- polar o-phase (Pca21) ZrO2 (101) film with 8 layers of metal ions and vacuum on both sides, polarization along c, 1 × 3:2 replacement of O by N on each face per 37 Å² cell, faces identified by the polarization direction as cut: r2SCAN+rVV10 (remark: not checked against measurements; the film left that phase as it relaxed, and what it became depends on the search) interplanar spacing of cation planes 3 and 4, indexed from the surface the polarization points toward 1.927 Å, interplanar spacing of cation planes 5 and 6, indexed from the surface the polarization points toward 1.927 Å